According to r2SCAN+rVV10, a surface Ti atom (bonded to 6 O; 1.5 Å below the adsorbate-free surface's top heavy atom) beside intact adsorbed MoO2Cl2 on OH-terminated anatase TiO2(001) (4.7 terminal OH nm⁻²) (adsorption density 0.78 nm⁻²) (remark: the real surface's full reconstruction is left out) has a shortest bond length Ti-O of 1.81 Å and a longest bond length Ti-O of 2.12 Å.